crystal & symmetry & method & remark & ΔHf [eV atom⁻¹] \\
\hline
rhombohedral CdAlF6 & No. 148 & PET-MAD-S 1.6 (machine-learned potential) & - & -2.78 \\
trigonal Ge6S5Se & No. 164 & DFT (PBEsol) & - & -0.28 \\
tetragonal BeZnSn2N4 & No. 82 & DFT (PBEsol) & - & -0.25 \\
InScGaB2N5 & Cm & r2SCAN meta-GGA & - & -0.64 \\
tetragonal NbCu & No. 123 & DFT-LDA & - & 0.06 \\
tetragonal Ba4ZnIn & No. 123 & r2SCAN meta-GGA & - & -0.28 \\
trigonal AgAsSe & No. 164 & DFT (PBEsol) & - & 0.10 \\
monoclinic Sb4AsPS4 & No. 8 & MS0 & doubtful: it includes the strain energy of another functional's geometry & -0.11 \\
V5RuGa2 & P-4m2 & PET-OMAD-S (machine-learned potential) & - & -0.31 \\
NbSb2 & Immm & DFT-LDA & doubtful: it includes the strain energy of another functional's geometry & 0.39 \\
Sr3Sc4O9 & R3 & r2SCAN meta-GGA & - & -3.53 \\
tetragonal Al4AsO3 & No. 139 & r2SCAN meta-GGA & - & -0.94 \\
orthorhombic NiZnGe & No. 47 & r2SCAN meta-GGA & - & -0.07 \\
monoclinic MgZnP & No. 12 & PET-OMat-S (machine-learned potential) & - & -0.34 \\
rhombohedral W2VMoC4 & No. 160 & r2SCAN+SOC & doubtful: it includes the strain energy of another functional's geometry & 0.01 \\
orthorhombic Ba3Mg4O7 & No. 71 & DFT (PBEsol) & - & -2.26 \\